Computed values

Compound  Space group  System  Functional  Remark  Result
zinc(II) oxide  -  complex of the oxygen vacancy and a silver substitutional on zinc (V(O)–Ag(Zn)), net charge +2, electron spin 1/2, roughly Cs local symmetry  PBEsol on HSE06 geometries  -  total net spin on silver atoms 0.31 electrons; total net spin on oxygen atoms 0.60 electrons; total net spin on zinc atoms 0.09 electrons
alpha-aluminium oxide  -  silver substitutional on aluminum (Ag(Al)), charge state +1, total spin 1/2, approximate point group C1  DD-PBE0 on HSE06 geometries  -  total net spin on silver atoms 0.34 electrons; total net spin on aluminum atoms -0.01 electrons; total net spin on oxygen atoms 0.66 electrons
aluminium nitride  -  silver substitutional on aluminum (Ag(Al)), charge state -1, total spin 1/2, approximate point group C3v  PBEsol on HSE06 geometries  -  total net spin on silver atoms 0.29 electrons; total net spin on aluminum atoms 0.04 electrons; total net spin on nitrogen atoms 0.67 electrons
diamond cubic Si  Fd-3m  Ag on Si's site, charge +1, spin 1, about Cs symmetry  DD-PBE0 on HSE06 geometries  the ground state is unsure  total net spin on silver atoms 0.28 electrons; total net spin on silicon atoms 1.72 electrons
rutile germanium oxide  -  silver substitutional on germanium (Ag(Ge)), charge state -1, spin S = 1, roughly D2h local symmetry  DD-PBE0 on HSE06 geometries  -  total net spin on silver atoms 0.95 electrons; total net spin on germanium atoms 0.01 electrons; total net spin on oxygen atoms 1.04 electrons
rutile SnO2  P42/mnm  Ag on Sn's site, charge -1, spin 1, about D2h symmetry  DD-PBE0 on HSE06 geometries  -  total net spin on silver atoms 0.89 electrons; total net spin on oxygen atoms 1.10 electrons; total net spin on tin atoms 0.01 electrons
tetragonal SrTiO3  I4/mcm  Ag on Ti's site, charge -1, spin 1, about C1 symmetry  r²SCAN on HSE06 geometries  some of the distortion may be the host's own  total net spin on silver atoms 0.82 electrons; total net spin on oxygen atoms 1.06 electrons; total net spin on strontium atoms -0.02 electrons; total net spin on titanium atoms 0.14 electrons